First-principles data

Task: estimate the DFT (r2SCAN) result for Heusler AlPd2Sc.
Answer: calculated band gap 0.00 eV